DFT results

| Compound | Symmetry | Case | Theory | Remark | Result |
|---|---|---|---|---|---|
| surface Ni(CO)4 splitting into Ni(CO)3 and CO, all adsorbed, on Ni/Si-terminated NiSi(111) precovered with 2.6 N(CH3)2 per nm² | - | cell cross-section 1.16 nm^2 | rev-vdW-DF2 | this method missed its lab check on clean surfaces' barriers; the layer rearranges into a higher form than its reference, and a lower one may exist | activation energy from the adsorbed reactant 0.28 eV |
| amorphous 2:1:1 indium-gallium-zinc oxide | - | O atom (neighbours Zn at 2.07 Å (which has 4 O), In at 2.15 Å (5 O), In at 2.26 Å (5 O), In at 2.35 Å (6 O)), melt-quench model no. 5, without defects, 1 eV smearing, energy calibration from the experimental ZnO peak position | LAK with a full core hole on r2SCAN geometries | such values missed their lab check; a learned potential made the glass | oxygen K-edge photoabsorption onset (defined by σ reaching 0.25 Mb) 531.23 eV; O K-edge absorption centroid position in the 528–548 eV window 537.82 eV; energy of the 1st of 2 peaks in the oxygen K-edge X-ray absorption spectrum 533.3 eV; O K-edge photoabsorption peak location (no. 2 of 2) 537.7 eV |
| clean GaAs(001)-β2(2×4) | - | neutral N atom on As's site, 2.55 nm² cell | ωB97M-V//r2SCAN+rVV10 | r2SCAN+rVV10 missed its lab check | energy change on moving the atom from the seventh atomic layer to the outermost layer, negative if favourable 0.08 eV; segregation energy from the seventh atomic layer to the third atomic layer (a fourfold site) (negative if favourable) -0.60 eV; segregation energy from the seventh atomic layer to the third atomic layer (a threefold site next to one anion) (negative if favourable) 0.33 eV; ΔE_seg(7→5), negative = favourable -0.32 eV |
| o-hafnium oxide | Pca2_1 | (Sc_Hf + H_i) complex, charge -1, spin 1/2, about C1 symmetry, nucleus: Hf with 7 O at 2.04 to 2.26 Å, 2.6 Å from the atom with the most spin | PBEsol on HSE06 geometries | this charge is never the stable one; the electron may be partly the host's own | net spin within the atom's Voronoi cell 0.169 electrons |
| hexagonal gallium nitride | - | (Ca_Ga + Mn_Ga) complex, charge 0, spin 3/2, about Cs symmetry, nucleus: Ga with 4 N at 1.89 to 2.03 Å, 3.3 Å from the atom with the most spin, mean of 2 alike | r2SCAN on HSE06 geometries | the isotropic part lacks core polarization; in a test radical the isotropic part was over 25% off the all-electron value | isotropic hyperfine parameter a(⁶⁹Ga) 29.3 MHz; dipolar hyperfine coupling T(⁶⁹Ga) (A∥ = A_iso + 2T) 1.58 MHz |
| Sn diffusion along the [1-210] symmetric tilt boundary with a (10-11) boundary plane in hcp Ru | - | - | DFT-r2SCAN | this method missed its lab check | diffusion barrier of the Sn_RuV_Ru pair along [1-210] 2.22 eV; diffusion barrier of the Sn_RuV_Ru pair along [10-1-2] 2.92 eV |
| wurtzite aluminum nitride | P6_3mc | (O_N + Ti_Al) complex, charge-state-specific ground-state geometry | DFT-r2SCAN | not checked against measurements | relaxation volume at charge +1, Fermi level at the top of the valence band 3.6 Å^3; V_rel (q = +1, EF = CBM) 10.3 Å^3; strain derivative of the defect formation energy, dE_f/dε, for biaxial tension in the (001) plane, q = +1, EF at the VBM -40 meV/%; rate of change of the formation energy with uniaxial-stress tensile strain along [100], q = +1, Fermi energy at the valence band edge, lowest value over orientations -19 meV/%; max ∂E_form/∂ε for [100] uniaxial stress, tension positive, maximum taken over orientations, charge state q = +1, εF = VBM -5 meV/% |
| 3C-silicon carbide | - | Ag_Si center, 3C, charge state -2, S = 1/2, approx. C_3v symmetry | DD-PBE0 on HSE06 geometries | - | N↑ − N↓ summed over all Ag atoms 0.19 electrons; N↑ − N↓ summed over all C atoms 0.73 electrons; N↑ − N↓ summed over all Si atoms 0.08 electrons |